DD-PBE0 on HSE06 geometries run on m-zirconium(IV) oxide, vacancy–vacancy complex (VO–VZr), charge -3, spin 1/2, on the O site with 3 Zr at a mean 2.09 Å, about C1 symmetry, nucleus: Zr with 6 O at 2.05 to 2.27 Å, 3.43 Å from the atom with the most spin (remark: hardly checked against measurements for such a metal; much of the isotropic part may be the PAW potential's error; the isotropic part is numerically unsure by about 3 MHz; the orbital term is left out, and may be large; the isotropic part lacks core polarization) finished: ⁹¹Zr isotropic hyperfine coupling constant = -54.3 MHz
DD-PBE0 on HSE06 geometries run on hafnium zirconate (HfZrO4) [Pc], F–vacancy complex (FO–VO), polar orthorhombic phase, Hf and Zr in alternate (001) planes, charge 0, spin 1/2, on the O site with 2 Hf and 1 Zr at a mean 2.11 Å and the O site with 2 Hf and 2 Zr at a mean 2.19 Å, about C1 symmetry, nucleus: Zr with 6 O at 2.07 to 2.25 Å, with the most spin (remark: hardly checked against measurements for such a metal; much of the isotropic part may be the PAW potential's error; the isotropic part is numerically unsure by about 3 MHz; the orbital term is left out, and may be large; the isotropic part lacks core polarization) finished: ⁹¹Zr isotropic hyperfine coupling constant = 28.3 MHz